When a complex of Si-site Mg and C-site O (MgSi–OC) in 4H-SiC (4H polytype, charge 0, on the Si site with 4 C at 1.88 to 1.89 Å and the C site with 4 Si at 1.88 to 1.90 Å, atom: Mg with 3 C at 2.06 to 2.07 Å and 1 O at 2.12 Å, part of the defect) is calculated with r2SCAN, the Mg Bader charge q (ground state) is 1.58 e.